Computed values

Within DFT (r2SCAN), Pt-site Sb (Sb_Pt) (next to 6 S) in a sheet of Pt3SeS5 (1 out of 9) is found to have a total spin moment ms of the cell of 1 μB and a largest local spin magnetic moment μ_spin of 0.102 μB.

Se-site S (S_Se) in monoclinic Cu5Se2O [P21/m, no. 11] (1 out of 8) was studied in DFT (LDA), where its DOS within ~0.4 eV of EF equals 0.382 states/eV per atom.